Computed values

antiferrodistortive SrTiO3, rhenium substitutional on titanium, charge 0, spin 3/2, about C4h symmetry, nucleus: Ti with 6 O at 1.93 to 1.96 Å, 3.92 Å from the atom with the most spin, mean of 6 alike by DD-PBE0 on HSE06 geometries (remark: hardly checked against measurements for such a metal; some of the distortion may be the host's own; the orbital term is left out, and may be large) => axial component of the ⁴⁷Ti hyperfine tensor, (A∥ − a_iso)/2 -0.15 MHz
rutile TiO2 (space group P42/mnm), Ga on Ti's site next to a vacancy of O, charge 0, spin 1/2, about C1 symmetry, nucleus: Ti with 6 O at 2.00 to 2.02 Å, with the most spin by r2SCAN on HSE06 geometries (remark: hardly checked against measurements for such a metal; the defect's images may have set the spin's place; the orbital term is left out, and may be large; in a test radical the isotropic part was over 25% off the all-electron value) => axial component of the ⁴⁷Ti hyperfine tensor, (A∥ − a_iso)/2 7.94 MHz